Simulation summary

We ran r²SCAN molecular dynamics on the recoil ejection of W from the surface of initially clean W(110) surface with O at a coverage of 3.5 × 10¹⁴ cm⁻² (kick along the outward normal to the W atom, which has 10 W-W and 1 W-O bonds to the surface and lies 1.15 Å below the highest atom, 0.85 nm² cell at 0 K, one trajectory after a recoil of 12.17 eV) and found that its sphere-integrated magnetic moment on the W after 155.31 fs is 4.25 Bohr magnetons, its sphere-integrated magnetic moment on the W after 209.31 fs is 4.48 Bohr magnetons and its sphere-integrated magnetic moment on the W after 275.31 fs is 4.52 Bohr magnetons.